Calculated properties

Ir$_{32}$PdIn$_{15}$B$_{32}$(1 1 -1) (No. 12) | r2SCAN | E$_{surf}$: 1.51 J m⁻²
Ga$_2$GeI$_8$(1 1 0) (No. 12) | r²SCAN+rVV10 | E$_{surf}$: 0.10 J m⁻²
Ba2BiSbO6 (R-3), (11-20) surface | r2SCAN (remark: may be polar) | E$_{surf}$: 1.34 J m⁻²
Co$_8$PdGe$_8$Te$_7$(0 0 1) (No. 1), ISPIN = 1 | r2SCAN | E$_{surf}$: 0.64 J m⁻²
Mg$_3$Hg$_{12}$RuS$_{16}$(1 1 0) (No. 217) | r2SCAN | E$_{surf}$: 0.34 J m⁻²
Y2Bi2O7 (P21), (101) surface | r2SCAN | E$_{surf}$: 0.71 J m⁻²
ordered Mg$_{0.5}$Hg$_{0.5}$S(1 1 0) (No. 122) | r²SCAN+rVV10 | E$_{surf}$: 0.56 J m⁻²
ScCu$_5$Ga$_7$(0 0 1) (No. 44) | r2SCAN | E$_{surf}$: 1.03 J m⁻²
La$_2$ZnNiO$_6$(10-14) (No. 148), ISPIN = 1 | r2SCAN | E$_{surf}$: 1.28 J m⁻²
NaZn4As3 (R-3m), (10-14) surface | r2SCAN | E$_{surf}$: 0.37 J m⁻²
Sb$_3$Te$_2$(0001) (No. 166) | r²SCAN+rVV10 | E$_{surf}$: 0.27 J m⁻²
LaSbO4 (P21/c), (012) surface | r2SCAN | E$_{surf}$: 1.06 J m⁻²
Cu$_{16}$Cd$_8$Si$_7$CSe$_{24}$S$_8$(0 0 1) (No. 8) | r2SCAN | E$_{surf}$: 0.43 J m⁻²
B2 PtAl(1 1 0) (No. 221) | r2SCAN | E$_{surf}$: 1.08 J m⁻²
Sr2Ga3 (Cmcm), (010) surface | r2SCAN | E$_{surf}$: 0.40 J m⁻²
D8m Cr$_5$Si$_3$(1 1 0) | r2SCAN | E$_{surf}$: 1.75 J m⁻²